{"compound": "niobium boride Nb3B2", "space_group": "P4/mbm", "system": "(301) surface plane", "method": "GGA-PBEsol", "vacuum work function [eV]": 4.06, "experiment": "Nb3B2 (P4/mbm): work function 3.37 eV (298 K)"}
{"compound": "lanthanum antimonide La2Sb", "space_group": "I4/mmm", "system": "(100) surface plane", "method": "r²SCAN", "vacuum work function [eV]": 2.91}
{"compound": "Ho-Ga compound HoGa6", "space_group": "P4/nbm", "system": "(100) surface plane", "method": "r²SCAN", "vacuum work function [eV]": 4.11}
{"compound": "D8m pentatungsten trisilicide", "system": "(112) surface plane", "method": "LDA", "vacuum work function [eV]": 4.82}